{"compound": "clean GaAs(001) beta2(2x4)", "system": "reaction In(CH3)3(g) → In(CH3)2* + CH3* (dissociative adsorption) at the two atoms of one dimer (bare As and bare As), for a top dimer in a 2.55 nm² periodic cell", "method": "r2SCAN+rVV10", "zero-point vibrational contribution to the activation energy out of the adsorbed precursor state [eV]": 0.01, "zero-point energy correction to the transition-state energy relative to the separated reactants [eV]": 0.04, "ΔZPE_ads before reaction [eV]": 0.03, "ΔZPE of reaction (separated reactants → product) [eV]": 0.08}
{"compound": "reaction Ti(CH3)Cl3(g) + 7/6 Si3H8(g) → TiSi2(s) + 3/2 SiCl2(g) + 25/6 H2(g) + CH4(g)", "method": "CCSD(T) with measured sublimation enthalpies and rev-vdW-DF2's formation energy of the solid", "reaction enthalpy at 298 K [eV]": -0.01}